Computed values

Within r2SCAN+rVV10, TiBr4 adsorbed on a full inhibitor layer of butanethiol (bound by BuSH → C4H9S* + ½ H2; 6.1 per nm²) on Cu(111) (clean surface) (1.48 nm² cell) is found to have a d(Ti_mol···H_inh), shortest of 3.14 Å, a precursor Ti height above the top non-hydrogen atom of the undisturbed layer of 3.9 Å and a net molecular charge in the adsorbed state (Bader partitioning) of -0.29 e.